DFT results

Crystal & Case & Functional & Distance from Mg to N (the nearest N) [Å] & Stretching force constant between Mg and N (the nearest N) [eV/Å²] & Distance from Mg to B (the nearest B) [Å] & Stretching force constant between Mg and B (the nearest B) [eV/Å²] & Distance from Mg to N (the 2nd to 3rd nearest N) [Å] & Stretching force constant between Mg and N (the 2nd to 3rd nearest N) [eV/Å²] \\
\hline
cubic BN & Mg_i, charge-neutral & DFT-r2SCAN & 1.77 & 24.6 & 1.85 & 20.5 & 1.86 & 14.5 \\